First-principles data

When the (11-20) ordered Ba0.5Sr0.5ZnSn surface (P-3m1) (6.9 Å film) is calculated with DFT-PBEsol, the surface energy σ is 0.86 J/m².
We ran HISS on sulfur incorporated on the fluorine sublattice in SrMoF6 (Fm-3m) (1 in 24) and found that its total spin magnetic moment of the cell is 7 μB and its maximum local spin moment is 1.309 μB.
When the (110) NbPd2 surface (I4/mmm) (11.8 Å film) is calculated with DFT-HSE06, the D(E) averaged from about 0.2 eV below to about 0.2 eV above EF is 0.502 states/eV per atom.
We ran SevenNet-0 (machine-learned potential) on BaAg2SiSTe3 (P1) and found that its incompressibility is 24 GPa.
We ran DFT-r2SCAN on zinc incorporated on the germanium sublattice (site 2 of 2) in ordered CoGe0.5Si0.5 (R3) (1 in 8) and found that its a-axis lattice constant is 6.319 angstrom, its c-axis lattice parameter is 15.71 angstrom, its ⟨dNN⟩ (dopant site, 13-fold coordination) is 2.609 angstrom and its relative change in volume per atom is 0.628 %.
We ran PET-OMat-S (machine-learned potential) on Zr4CuGa (P4/mcc) and found that its enthalpy of formation is -0.27 eV per atom.
When S substituting for Te in MgPd7As2Te2 (I4/mmm) (1 in 4) is calculated with DFT-r2SCAN, the a-axis lattice constant is 3.909 angstrom, the c-axis lattice parameter is 29.30 angstrom, the ⟨dNN⟩ (dopant site, 5-fold coordination) is 2.719 angstrom and the relative change in volume per atom is -1.917 %.
When the (110) MgLa2O4 surface (Cmce) (7.5 Å film) is calculated with LAK, the ionization potential is 4.82 eV.